Simulation summary

Task: estimate the PBEsol result for cubic AlNi$_2$O$_4$ (space group Fd$\bar{3}$m).
Answer: spin polarization around the Fermi energy 77.93 % and highest spin moment of any atom 1.164 μ_B

Q: What does PET-OMat-S (machine-learned potential) give for orthorhombic NiPdPtCo (space group Pmmm) (remark: without LO-TO splitting)?
A: The ω$_{max}$(Γ) is 227 cm^-1.